At the PBEsol level, ordered W0.5Mo0.5N [P3m1, no. 156] (remark: doubtful: it includes the strain energy of another functional's geometry) shows a formation energy of -0.27 eV atom⁻¹.
At the PBE+U level, the potassium cobalt gallium fluoride K2CoGaF7 [Imma, no. 74] shows a magnetic moment of 0.27 μB/atom.